Calculated properties

Q: What does r2SCAN on r2SCAN+rVV10 geometries give for a surface Pd atom (bonded to 9 Pd, and to Ti of the adsorbate; 0.1 Å above the adsorbate-free surface's top heavy atom) beside the adsorbed product of the step Ti(NMe2)4 → Ti(NMe2)3* + NMe2* on uncovered (111) face of palladium (surface concentration Γ = 0.95 nm⁻²) (remark: the product may have lower forms)?
A: The Bader charge on Pd in the ground state is -0.26 e and the final-state Bader charge of Pd, including the core-hole charge is -0.04 e.